First-principles data

Task: estimate the PET-OMAD-S (machine-learned potential) result for a nanosheet of Pd2TeSeS2.
Answer: E_form -0.2 eV/atom

Task: estimate the PBEsol result for ZnAl2Se4 [Fd-3m].
Answer: E_form -0.8 eV/atom

Task: estimate the PBEsol+D3(BJ) result for Ge2PbSiN4O2 [P1].
Answer: E_form -0.6 eV/atom

Task: estimate the PBE result for TaNbCN [Cm].
Answer: E_form -0.7 eV/atom

Task: estimate the PBE result for InSc2AlO6 [R3].
Answer: E_form -2.9 eV/atom

Task: estimate the r2SCAN+rVV10 result for a nanosheet of MgZnI4 [P2/m] (1 ML) (remark: doubtful: it includes the strain energy of another functional's geometry).
Answer: E_form -1.1 eV/atom

Task: estimate the r2SCAN result for NbWO4 [P-42_1m] (remark: doubtful: it includes the strain energy of another functional's geometry).
Answer: E_form -2.4 eV/atom

Q: What does r2SCAN+rVV10 give for a sheet of BiSbTe3 [R3m] (1 layer) (remark: doubtful: it includes the strain energy of another functional's geometry)?
A: The E_form is -0.1 eV/atom.